Computed values

HSE06 gives Ti on Hf's site in HfO2 [Pca21] (charge -1, spin 1/2, about C1 symmetry, nucleus: Ti with 7 O at 2.03 to 2.39 Å, part of the defect and with the most spin) (remark: transition-metal guests' couplings missed their lab check; the electron may be partly the host's own; the orbital term is left out, and may be large) a dipolar hyperfine constant T for ⁴⁷Ti (A∥ = a_iso + 2T) of 17.9 MHz. DD-PBE0 on HSE06 geometries predicts that Si on Hf's site next to Ti on Hf's site in HfSiO4 [I41/amd] (charge -1, spin 1/2, about Cs symmetry, nucleus: Ti with 7 O at 1.97 to 2.21 Å, part of the defect and with the most spin) (remark: transition-metal guests' couplings missed their lab check; the orbital term is left out, and may be large) has a dipolar hyperfine constant T for ⁴⁷Ti (A∥ = a_iso + 2T) of 16.7 MHz. r2SCAN on HSE06 geometries gives a B dopant on a Mg site paired with a Ti dopant on a Mg site (B(Mg)–Ti(Mg)) in MgO (charge -1, spin 1, about Cs symmetry, nucleus: Ti with 6 O at 2.08 to 2.28 Å and 1 B at 2.17 Å, part of the defect and with the most spin) (remark: transition-metal guests' couplings missed their lab check; the orbital term is left out, and may be large; in a test radical the isotropic part was over 25% off the all-electron value) a dipolar hyperfine constant T for ⁴⁷Ti (A∥ = a_iso + 2T) of -5.11 MHz. DD-PBE0 on HSE06 geometries predicts that Ti on Al's site next to interstitial H in wurtzite AlN [P63mc] (charge +1, spin 1/2, about Cs symmetry, nucleus: Ti with 4 N at 1.94 to 2.14 Å, part of the defect and with the most spin) (remark: transition-metal guests' couplings missed their lab check; this charge is never the stable one; the orbital term is left out, and may be large) has a dipolar hyperfine constant T for ⁴⁷Ti (A∥ = a_iso + 2T) of 15.5 MHz. DD-PBE0 on HSE06 geometries predicts that Ti on Hf's site next to interstitial H in HfZrO4 [Pc] (polar orthorhombic phase, Hf and Zr in alternate (001) planes, charge -3, spin 1, about C1 symmetry, nucleus: Ti with 7 O at 2.18 to 2.42 Å, part of the defect and with the most spin) (remark: transition-metal guests' couplings missed their lab check; the orbital term is left out, and may be large) has a dipolar hyperfine constant T for ⁴⁷Ti (A∥ = a_iso + 2T) of -2.00 MHz.